First-principles data

crystal; space group; system; functional; smallest-magnitude principal component of the carbon-13 HFC tensor [MHz]; middle principal component of the carbon-13 HFC tensor (ordered by magnitude) [MHz]; largest-magnitude principal value of the ¹³C hyperfine tensor [MHz]; part of the ¹³C hyperfine constant a_iso due to core-electron spin polarization [MHz]
3C-SiC; F-43m; Si-site Co, 3C polytype, charge -1, spin 2, about D2d symmetry, nucleus: C with 4 Si at 1.88 to 1.90 Å, 4.76 Å from the atom with the most spin, mean of 4 alike; HSE06; 2.29; 2.31; 4.10; -0.46
C; Fd-3m; substitutional Na atom, charge -2, spin 1/2, about C3v symmetry, nucleus: C with 4 C at 1.47 to 1.56 Å and 1 Na at 2.46 Å, 1.47 Å from the atom with the most spin, mean of 3 alike; HSE06; -22.9; -23.3; -26.2; 2.80